DFT results

With r2SCAN, we obtain for rhombohedral Ir3VO6 (space group R3, no. 146) (remark: doubtful: it includes the strain energy of another functional's geometry) an energy of formation of -1.01 eV/atom. With rev-vdW-DF2, we obtain for trigonal Sn3Si2C3 (space group P3m1, no. 156) (remark: doubtful: it includes the strain energy of another functional's geometry) an energy of formation of 0.59 eV/atom. With MACE-MPA-0 (machine-learned potential), we obtain for hexagonal ScNi6AsP3 (space group P-6m2, no. 187) an energy of formation of -0.62 eV/atom. With PET-OMat-S (machine-learned potential), we obtain for trigonal CoRu2Si6 (space group P-3m1, no. 164) an energy of formation of -0.33 eV/atom. With vdW-DF2, we obtain for MnFeCo3Ni3 (space group P-4m2) an energy of formation of -0.06 eV/atom. Calculations on Cr6RuCoN2 (space group P4/mmm) with SevenNet-l3i5 (machine-learned potential) yield an energy of formation of -0.21 eV/atom. Calculations on rhombohedral HfSn3O8 (space group R-3m, no. 166) with MACE-MPA-0 (machine-learned potential) yield an energy of formation of -2.11 eV/atom. In experiments on MgSiO3 (Pnma), the formation enthalpy is -1445.1 kJ/mol (perovskite (orthorhombic), 298 K). Calculations on magnesium metasilicate perovskite with LDA yield an energy of formation of -3.12 eV/atom. Calculations on tetragonal PbCaTiSnO6 (space group I-4, no. 82) with revPBE (remark: doubtful: it includes the strain energy of another functional's geometry) yield an energy of formation of -2.09 eV/atom. Calculations on tetragonal K6BiAs (space group P4/mmm, no. 123) with LDA yield an energy of formation of -0.46 eV/atom. Calculations on Al6PAs3Sb2 (space group Cm) with PBE yield an energy of formation of -0.37 eV/atom. With PBE, we obtain for monoclinic Mg10TlPb (space group C2, no. 5) an energy of formation of -0.02 eV/atom. With rSCAN, we obtain for trigonal ordered AlSe0.75S0.25 (space group P3m1, no. 156) (remark: doubtful: it includes the strain energy of another functional's geometry) an energy of formation of -0.88 eV/atom. Calculations on tetragonal LiCuIn2Se4 (space group I-4, no. 82) with PBEsol yield an energy of formation of -0.62 eV/atom. With PBE, we obtain for tetragonal Li2ZnSnS4 (space group I-4, no. 82) an energy of formation of -0.92 eV/atom. With PBEsol, we obtain for trigonal Sn2GeSeTe2 (space group P-3m1, no. 164) an energy of formation of -0.27 eV/atom. Calculations on trigonal ordered Cd0.75Mg0.25S0.5Se0.5 (space group P3m1, no. 156) with RPBE yield an energy of formation of -0.84 eV/atom. Calculations on triclinic ordered Sc0.2Ga0.4Al0.4N (space group P-1, no. 2) with PET-OMat-S+D3(BJ) (machine-learned potential) yield an energy of formation of -1.02 eV/atom. Calculations on GeTiO4 (space group Cmmm) with LDA (remark: doubtful: it includes the strain energy of another functional's geometry) yield an energy of formation of -2.69 eV/atom. Calculations on monoclinic Ca3ScMnO6 (space group C2/c, no. 15) with PBE+U yield an energy of formation of -3.14 eV/atom. With PBEsol, we obtain for trigonal ordered InAs0.5Sb0.5 (space group P3m1, no. 156) an energy of formation of -0.11 eV/atom. With PBE, we obtain for rhombohedral VAl3O6 (space group R3, no. 146) (remark: doubtful: it includes the strain energy of another functional's geometry) an energy of formation of -2.78 eV/atom. Calculations on monoclinic SnTa3CGe3 (space group Cm, no. 8) with SCAN (remark: doubtful: it includes the strain energy of another functional's geometry) yield an energy of formation of 0.06 eV/atom. With PBE, we obtain for TaNb5N6 (space group Cm) an energy of formation of -1.13 eV/atom.